Calculated properties

According to r2SCAN meta-GGA, rhombohedral ordered K0.5Li0.5YO2 (No. 160) has a heat of formation of -3.0 eV per atom.
According to DFT (PBE), the (10-12) face of hexagonal Cu2Ba (No. 191) has a surface energy γ of 0.7 J/m2.
According to r2SCAN meta-GGA, monoclinic CuYSe2 (No. 12) has a calculated bandgap energy of 1.4 eV.
At the r2SCAN+rVV10 level, tetragonal WAu2Te4 (No. 121) shows an average volume per atom of 30 Å3/atom.
According to r2SCAN meta-GGA, monoclinic Na8O10P2 (No. 12) has a net spin moment of 0.0 Bohr magnetons per atom.
At the DFT code (r2SCAN) level, InP grown at 480 °C (anion share 0.8) with Zn at a doping level of 10^15.4 cm⁻³ shows a log10 hole carrier concentration (cm-3) of 15.40, an E_A − E_V of 0.0331 eV, a log10 of the solubility limit in cm⁻³ of 17.74 and a supersaturation (μ − μ_sat) of -0.498 eV.
At the HSE06 with spin-orbit coupling level, orthorhombic BaSi2O2N2 (No. 36) shows a HSE06 direct–fundamental gap difference including SOC of 0.04 eV and a spin–orbit lowering of the HSE06 gap E_g of 0.00 eV.
At the r2SCAN meta-GGA level, monoclinic Gd2C2I (No. 12) shows a net spin moment of 0.0 Bohr magnetons per atom.
At the r2SCAN+rVV10 level, rhombohedral PbHgB2O6 (No. 148) shows an average volume per atom of 12 Å3/atom.
At the band alignment in G0W0 (on r2SCAN's bands) level, the (110) face of tetragonal RbICl (No. 139) shows an E_vac − E_VBM (G0W0, lowest-energy surface) of 7.29 eV and an E_vac − E_CBM (G_0W_0) of 2.97 eV.
According to DFT (PBEsol), Fe2TiSi (Fm-3m) has an average volume per atom of 11 Å3/atom.
At the r2SCAN meta-GGA level, monoclinic AlInS3 (No. 9) shows a r2SCAN electronic dielectric constant of 5.04.
At the r2SCAN+rVV10 level, trigonal Th2N3H (No. 156) shows a crystallographic density D_x of 9.93 g cm⁻³, a formation energy ΔE_cp relative to the most competing phases of 4 meV/atom and a cohesive energy (E_coh) of 6.49 eV per atom. In the lab, Th2N3H (monoclinic) shows a density of 9.76 g/cm³ (powder, X-ray density).
According to HSE06 hybrid DFT, trigonal GaBaGeH (No. 156) has a calculated min. direct gap of 0.95 eV.
At the r2SCAN meta-GGA level, tetragonal Rh2Ti2Ba (No. 139) shows a net spin moment of 0.0 Bohr magnetons per atom.
According to DFT (PBE), the (110) face of CsCl-type PdSc has a WF of 3.6 eV.
According to HSE06 hybrid DFT, ZnO (R3m) has a calculated min. direct gap of 2.46 eV, a crystallographic density D_x of 5.66 g cm⁻³ and a formation energy ΔE_cp relative to the most competing phases of -957 meV/atom. Measurements on ZnO (wurtzite, P63mc) find a band gap of 3.35 eV (300 K, direct). Measurements on ZnO (zincite, P63mc) find a density of 5.61 g/cm³.
According to r2SCAN meta-GGA, Rb5GdO4 (Pmmn) has a heat of formation of -1.8 eV per atom.
According to r2SCAN meta-GGA, the (101) face of orthorhombic Pt3P2 (No. 72) has a surface energy γ of 1.1 J/m2.
At the VASP (PBEsol) level, SnO grown at 610 °C (anion share 1) with Tl at a doping level of 10^18.3 cm⁻³ (remark: in holes, at the solubility limit) shows a log10 doping limit (cm⁻³) of 19.88.
At the HSE06 hybrid DFT level, LuOF (R-3m) shows a calculated min. direct gap of 6.60 eV.
At the r2SCAN, with faces that PET-OMat relaxed and DFT didn't level, Ni3Cu2Be4Zn2 (I4/mmm) shows an energy of formation for a particle size of 5 nm, from surface slabs optimised solely by an ML potential of -0.168 eV per atom.
At the r2SCAN meta-GGA level, monoclinic Pd6Sr2Sb (No. 12) shows a net spin moment of 0.0 Bohr magnetons per atom.
According to r2SCAN+rVV10, the (110) face of monoclinic PtRbCsGe (No. 11) has a surface energy γ of 0.3 J/m2.
At the r2SCAN meta-GGA level, orthorhombic BeZnF4 (No. 63) shows an average volume per atom of 11 Å3/atom.
At the r2SCAN+rVV10 level, tetragonal PbTe3 (No. 140) shows a calculated bandgap energy of 0.0 eV.
According to r2SCAN meta-GGA, IrGaSn (R-3m) has a crystallographic density D_x of 10.92 g cm⁻³, a formation energy ΔE_cp relative to the most competing phases of 86 meV/atom, a cohesive energy (E_coh) of 4.72 eV per atom and a density of states at the Fermi level of 0.49 per eV per atom.
According to r2SCAN+rVV10, the (201) face of monoclinic ThP2 (No. 11) has a WF of 3.8 eV.
At the DFT (PBE) level, trigonal Pt2Eu2Ca (No. 164) shows a maximum on-site magnetic moment of 6.71 μB, a μ_0M_s of 1.09 T, a magnitude of the spin polarization at the Fermi level of 81 % and a lowest energy among non-FM spin configurations, referenced to FM of 6 meV per magnetic atom.
According to our DFT code (PBE-D3), HF with O=C(O)C(F)Cl, 260 °C, 10000 Pa (remark: the pressure is the additive's, beside 1,000 Pa of HF) has a fraction of the nitride etch rate due to the additive of 0.74, an E(TS) on oxide with the co-reactant of -0.01 eV, a decimal logarithm of the rate of nitride etching in nm per minute of 0.10 and a log10 of the selectivity ratio in favor of nitride of 3.40.
At the VASP (LDA) level, Al displaced from its lattice site in GaSb at +0.3% strain shows a barrier for return to the original site of 0.304 eV and a relaxation volume Ω_rel of the pair of -9.19 Å³.
According to r2SCAN meta-GGA, A-type Ce2O3 has a net spin moment of 0.0 Bohr magnetons per atom.